Calculated properties

Formula & Space group & Functional & Result \\
\hline
K₂Au₂NpSe₄ & C2/m & r2SCAN+rVV10 shifted to the HSE06 gap & refractive index at 589 nm (perpendicular to the ab plane) 2.74; refractive index at 589 nm (at 5° from b) 3.06; refractive index at 589 nm (at 5° from a) 3.56 \\
TlCdSF & R-3m & r2SCAN+rVV10 shifted to the HSE06 gap & refractive index at 589 nm (across c) 2.35; refractive index at 589 nm (along c) 2.31 \\
SnWO₄ (stannous tungstate) & P2/c & r2SCAN shifted to the HSE06 gap & refractive index at 589 nm (along b) 2.20; refractive index at 589 nm (at 23° from c) 2.29; refractive index at 589 nm (at 17° from a) 2.47 \\
ordered Cs₀.₅Rb₀.₅BiO₂ & C2 & r2SCAN shifted to the HSE06 gap & refractive index at 589 nm (along b) 1.94; refractive index at 589 nm (nearly perpendicular to the bc plane) 1.99; refractive index at 589 nm (at 5° from c) 2.13 \\
C₈H₁₃Br₂NO₄ & P2₁ & r2SCAN+rVV10 shifted to the HSE06 gap & refractive index at 589 nm (at 8° from c) 1.64; refractive index at 589 nm (along b) 1.68; refractive index at 589 nm (nearly perpendicular to the bc plane) 1.77 \\
KBaPaO4 & I4mm & r2SCAN shifted to the HSE06 gap + SOC & refractive index at 589 nm (across c) 1.84; refractive index at 589 nm (along c) 1.91 \\
TlSbB2O6 & Cc & r2SCAN shifted to the HSE06 gap & refractive index at 589 nm (at 18° from c) 1.85; refractive index at 589 nm (at 53° from a) 1.91; refractive index at 589 nm (along b) 1.91 \\
Tl₂NiMn₂O₆ & R3̄ & r2SCAN+U+rVV10 shifted to the HSE06 gap & refractive index at 589 nm (across c) 2.76; refractive index at 589 nm (along c) 2.65 \\
C₁₈H₂₄MgN₂O₁₀ & P1̄ & r2SCAN+rVV10 shifted to the HSE06 gap & refractive index at 589 nm (at 50° from c) 1.48; refractive index at 589 nm (at 41° from b) 1.82; refractive index at 589 nm (at 38° from a) 1.91 \\
RbGaH2 & Pnma & r2SCAN shifted to the HSE06 gap & refractive index at 589 nm (along a) 2.04; refractive index at 589 nm (along b) 3.97; refractive index at 589 nm (along c) 2.01 \\
Na₂NiNpO₆ & I4/mmm & r2SCAN+U shifted to the HSE06 gap & refractive index at 589 nm (across c) 3.67; refractive index at 589 nm (along c) 2.51 \\
Sr₃Ga₃NbSi₂O₁₄ (strontium niobium gallium silicate) & P321 & r2SCAN shifted to the HSE06 gap & refractive index at 589 nm (across c) 1.80; refractive index at 589 nm (along c) 1.85 \\
FeRhI₆ & P3̄1m & r2SCAN+U+rVV10 shifted to the HSE06 gap & refractive index at 589 nm (across c) 2.61; refractive index at 589 nm (along c) 2.78 \\
ScCl₃·6H₂O & P2₁/c & r2SCAN+rVV10 shifted to the HSE06 gap & refractive index at 589 nm (at 36° from c) 1.56; refractive index at 589 nm (along b) 1.58; refractive index at 589 nm (at 44° from a) 1.66 \\
Sr2V3O9 & Cc & r2SCAN+U shifted to the HSE06 gap & refractive index at 589 nm (at 9° from c) 2.06; refractive index at 589 nm (along b) 2.07; refractive index at 589 nm (nearly perpendicular to the bc plane) 2.10 \\
Sr₂Mn(PO₄)(P₂O₇) & P2₁/c & r2SCAN+U shifted to the HSE06 gap & refractive index at 589 nm (at 3° from a) 1.68; refractive index at 589 nm (along b) 1.74; refractive index at 589 nm (nearly perpendicular to the ab plane) 1.79 \\